formula; case; functional; remark; length of the new C-Ga bond in the product [Å]
surface-fluorinated β-Ga2O3(010), 11.6 F nm⁻²; ligand transfer F* + Si(CH3)4 → CH3* + SiF(CH3)3, which hands CH3 to a top Ga atom (originally bonded to 3 F and 2 O), 1.37 nm² cell; r2SCAN+rVV10; "the product has a lower form; the surface is metastable, as it has a lower form"; 1.94